First-principles data

When Ni3Pd3Co (#160) is calculated with MACE-MPA-0 (machine-learned potential), the formation energy is 0.06 eV atom⁻¹. We ran OFR2 on Au_Sn in 2H-tin(IV) sulfide (#164) (substituted fraction x = 1/9) (remark: doubtful: it includes the strain energy of another functional's geometry) and found that its ΔE_sub is 2.05 eV. When orthorhombic antimony(III) sulfide is calculated with rev-vdW-DF2, the electron effective mass is 0.44 m_0. When a (110) slab of GaRhVTi (#216) (4.3 Å thick layer) is calculated with DFT (PBEsol), the work function Φ is 4.31 eV. When Bi3AgO4Br2 (#38) is calculated with vdW-DF2 (remark: doubtful: it includes the strain energy of another functional's geometry), the formation energy is -1.07 eV atom⁻¹. We ran HISS on a sheet of HfW2O8 (P-3m1) (3 layers) and found that its computed VBM–CBM gap is 6.07 eV. We ran SevenNet-l3i5 (machine-learned potential) on Pd substituting for Hg in Cu2HgSnTe4 (I-42m) (1 in 4) and found that its ΔE_sub is -0.06 eV. When Zr8Al3In (Imm2) is calculated with DFT (PBEsol), the DOS near E_F (about ±0.4 eV) is 0.946 states/eV per atom, the Hill-averaged shear modulus G_H is 54.42 GPa, the VRH Young's modulus is 140.1 GPa, the maximum phonon frequency at Γ (simulation cell) is 299.5 cm^-1, the mixing energy relative to Zr2In and Zr2Al in the P63/mmc structure is 3.157 meV per atom and the Poisson's ratio ν_H in the Hill approximation is 0.287.